DFT results

YZn2Ga in Amm2 / r2SCAN / volume-normalized absorption cross section of a small nanosphere in water (400–700 nm) 11 μm²/μm³ / volume-normalized absorption cross section of a small nanosphere in water (700–1350 nm) 4.4 μm²/μm³
lanthanum nickel arsenide (LaNiAs2) in Cmcm, No. 63 / r2SCAN / volume-normalized absorption cross section of a small nanosphere in water (400–700 nm) 15 μm²/μm³ / volume-normalized absorption cross section of a small nanosphere in water (700–1350 nm) 6.3 μm²/μm³
Pd3BBi in Pm-3m, No. 221 / r2SCAN / volume-normalized absorption cross section of a small nanosphere in water (400–700 nm) 9.3 μm²/μm³ / volume-normalized absorption cross section of a small nanosphere in water (700–1350 nm) 8.0 μm²/μm³
Pd-Pt-Cu compound Pd3PtCu2 in Cmmm, No. 65 / r2SCAN / volume-normalized absorption cross section of a small nanosphere in water (400–700 nm) 17 μm²/μm³ / volume-normalized absorption cross section of a small nanosphere in water (700–1350 nm) 3.0 μm²/μm³
GaZr4PN2 in P-6m2, No. 187 / r2SCAN / volume-normalized absorption cross section of a small nanosphere in water (400–700 nm) 14 μm²/μm³ / volume-normalized absorption cross section of a small nanosphere in water (700–1350 nm) 5.0 μm²/μm³
Y-Mg-Ag compound YMgAg6 in C2/m, No. 12 / r2SCAN / volume-normalized absorption cross section of a small nanosphere in water (400–700 nm) 23 μm²/μm³ / volume-normalized absorption cross section of a small nanosphere in water (700–1350 nm) 4.0 μm²/μm³
A-site-ordered perovskite calcium copper ruthenate / r2SCAN / volume-normalized absorption cross section of a small nanosphere in water (400–700 nm) 16 μm²/μm³ / volume-normalized absorption cross section of a small nanosphere in water (700–1350 nm) 14 μm²/μm³
zirconium vanadium boride (ZrV2B4) in Immm, No. 71 / r2SCAN / volume-normalized absorption cross section of a small nanosphere in water (400–700 nm) 13 μm²/μm³ / volume-normalized absorption cross section of a small nanosphere in water (700–1350 nm) 4.6 μm²/μm³
La-Rh-Al compound La2Rh2Al3 in C2/m, No. 12 / r2SCAN / volume-normalized absorption cross section of a small nanosphere in water (400–700 nm) 18 μm²/μm³ / volume-normalized absorption cross section of a small nanosphere in water (700–1350 nm) 5.5 μm²/μm³
HfTaB3 in Cmcm / r2SCAN / volume-normalized absorption cross section of a small nanosphere in water (400–700 nm) 13 μm²/μm³ / volume-normalized absorption cross section of a small nanosphere in water (700–1350 nm) 5.0 μm²/μm³
strontium rhodium silicide (Sr2Rh12Si7) in P-6, No. 174 / r2SCAN / volume-normalized absorption cross section of a small nanosphere in water (400–700 nm) 16 μm²/μm³ / volume-normalized absorption cross section of a small nanosphere in water (700–1350 nm) 4.7 μm²/μm³
Ta-W-Mn compound Ta2WMn in Pmma, No. 51 / r2SCAN / volume-normalized absorption cross section of a small nanosphere in water (400–700 nm) 10 μm²/μm³ / volume-normalized absorption cross section of a small nanosphere in water (700–1350 nm) 4.6 μm²/μm³
zirconium vanadium palladium nitride (Zr2VPdN) in P4/mmm, No. 123 / r2SCAN / volume-normalized absorption cross section of a small nanosphere in water (400–700 nm) 15 μm²/μm³ / volume-normalized absorption cross section of a small nanosphere in water (700–1350 nm) 5.3 μm²/μm³
Sc4AsSe3 in I4/mmm, No. 139 / r2SCAN / volume-normalized absorption cross section of a small nanosphere in water (400–700 nm) 16 μm²/μm³ / volume-normalized absorption cross section of a small nanosphere in water (700–1350 nm) 23 μm²/μm³
Ni-Al compound NiAl8 in I4/mmm, No. 139 / r2SCAN / volume-normalized absorption cross section of a small nanosphere in water (400–700 nm) 6.7 μm²/μm³ / volume-normalized absorption cross section of a small nanosphere in water (700–1350 nm) 1.5 μm²/μm³
PtGeSi in P2_1/c, No. 14 / r2SCAN / volume-normalized absorption cross section of a small nanosphere in water (400–700 nm) 16 μm²/μm³ / volume-normalized absorption cross section of a small nanosphere in water (700–1350 nm) 6.0 μm²/μm³
Ni7Ge3 in C2/m / r2SCAN / volume-normalized absorption cross section of a small nanosphere in water (400–700 nm) 20 μm²/μm³ / volume-normalized absorption cross section of a small nanosphere in water (700–1350 nm) 4.0 μm²/μm³
scandium manganese iron carbide (ScMnFeC2) in I-4m2, No. 119 / r2SCAN / volume-normalized absorption cross section of a small nanosphere in water (400–700 nm) 16 μm²/μm³ / volume-normalized absorption cross section of a small nanosphere in water (700–1350 nm) 5.3 μm²/μm³
yttrium iridium silicide (YIr3Si7) in R-3c, No. 167 / r2SCAN / volume-normalized absorption cross section of a small nanosphere in water (400–700 nm) 6.2 μm²/μm³ / volume-normalized absorption cross section of a small nanosphere in water (700–1350 nm) 1.5 μm²/μm³
Sr-Mg-Ir-Ga compound Sr2MgIr4Ga3 in P-4m2, No. 115 / r2SCAN / volume-normalized absorption cross section of a small nanosphere in water (400–700 nm) 16 μm²/μm³ / volume-normalized absorption cross section of a small nanosphere in water (700–1350 nm) 5.8 μm²/μm³
Ta-Pd-In compound TaPd4In in C2/m, No. 12 / r2SCAN / volume-normalized absorption cross section of a small nanosphere in water (400–700 nm) 13 μm²/μm³ / volume-normalized absorption cross section of a small nanosphere in water (700–1350 nm) 5.5 μm²/μm³
Ni-Au-Al compound Ni3Au2Al2 in R-3m, No. 166 / r2SCAN / volume-normalized absorption cross section of a small nanosphere in water (400–700 nm) 23 μm²/μm³ / volume-normalized absorption cross section of a small nanosphere in water (700–1350 nm) 5.3 μm²/μm³
Y-Sc-Al compound YSc2Al9 in P4/mmm, No. 123 / r2SCAN / volume-normalized absorption cross section of a small nanosphere in water (400–700 nm) 9.5 μm²/μm³ / volume-normalized absorption cross section of a small nanosphere in water (700–1350 nm) 5.2 μm²/μm³
La-Cu-Ag compound La2Cu3Ag in Fmmm, No. 69 / r2SCAN / volume-normalized absorption cross section of a small nanosphere in water (400–700 nm) 29 μm²/μm³ / volume-normalized absorption cross section of a small nanosphere in water (700–1350 nm) 3.1 μm²/μm³
Ca-Hf-Rh compound Ca3HfRh4 in P4/mmm, No. 123 / r2SCAN / volume-normalized absorption cross section of a small nanosphere in water (400–700 nm) 30 μm²/μm³ / volume-normalized absorption cross section of a small nanosphere in water (700–1350 nm) 5.7 μm²/μm³
Tm-V-Sn compound TmV6Sn6 in P6/mmm, No. 191 / r2SCAN / volume-normalized absorption cross section of a small nanosphere in water (400–700 nm) 14 μm²/μm³ / volume-normalized absorption cross section of a small nanosphere in water (700–1350 nm) 5.6 μm²/μm³
Zr-Ir-Sn compound ZrIrSn in P-62c, No. 190 / r2SCAN / volume-normalized absorption cross section of a small nanosphere in water (400–700 nm) 9.6 μm²/μm³ / volume-normalized absorption cross section of a small nanosphere in water (700–1350 nm) 3.1 μm²/μm³
Li-Ag-In compound Li2AgIn8 in P4/mmm, No. 123 / r2SCAN / volume-normalized absorption cross section of a small nanosphere in water (400–700 nm) 7.5 μm²/μm³ / volume-normalized absorption cross section of a small nanosphere in water (700–1350 nm) 1.7 μm²/μm³
Y-Mg-Ir-Al compound Y3Mg3Ir2Al in P-62m, No. 189 / r2SCAN / volume-normalized absorption cross section of a small nanosphere in water (400–700 nm) 15 μm²/μm³ / volume-normalized absorption cross section of a small nanosphere in water (700–1350 nm) 5.3 μm²/μm³
La-Ni-Pt compound La2NiPt in P2_1/m, No. 11 / r2SCAN / volume-normalized absorption cross section of a small nanosphere in water (400–700 nm) 18 μm²/μm³ / volume-normalized absorption cross section of a small nanosphere in water (700–1350 nm) 6.4 μm²/μm³
TiCuGe in Pnma / r2SCAN / volume-normalized absorption cross section of a small nanosphere in water (400–700 nm) 13 μm²/μm³ / volume-normalized absorption cross section of a small nanosphere in water (700–1350 nm) 4.4 μm²/μm³
CuAuSb in P4/nmm / r2SCAN / volume-normalized absorption cross section of a small nanosphere in water (400–700 nm) 13 μm²/μm³ / volume-normalized absorption cross section of a small nanosphere in water (700–1350 nm) 4.3 μm²/μm³